First-principles data

W at the fcc Cu Σ13(431)[-111] STGB, sitting substitutionally on Cu positions, solute excess counted as 3.07 solute atoms per nm² by r2SCAN meta-GGA => d_min(W-Cu) 2.54 Å, Q_Bader of solute W 0.64 e, GB expansion along the plane normal, referenced to the clean GB 0.04 Å